| Crystal | Space group | Functional | Result |
|---|---|---|---|
| CdGa2Br2Cl6 | P-3 | r2SCAN+rVV10 | avg. Bader charge (Cd) 1.26 e; avg. Bader charge (Ga) 1.58 e; avg. Bader charge (Br) -0.46 e; avg. Bader charge (Cl) -0.58 e |
| Y2RuIr | Fm-3m | DFT-r2SCAN | avg. Bader charge (Y) 1.60 e; avg. Bader charge (Ru) -1.27 e; avg. Bader charge (Ir) -1.94 e |
| KHS2O7 | P21/c | DFT-r2SCAN | avg. Bader charge (K) 0.92 e; avg. Bader charge (H) 0.68 e; avg. Bader charge (S) 3.96 e; avg. Bader charge (O) -1.36 e |
| Zr2RuCu | P4/mmm | DFT-r2SCAN | avg. Bader charge (Zr) 1.42 e; avg. Bader charge (Ru) -1.78 e; avg. Bader charge (Cu) -1.06 e |